First-principles data

When the (11-20) surface of Sc4Pt3Ga (space group R-3m) (4.6 Å film) is calculated with GGA-PBEsol, the density of electronic states g(E) within roughly 0.2 eV on either side of the Fermi level is 0.785 states/eV per atom.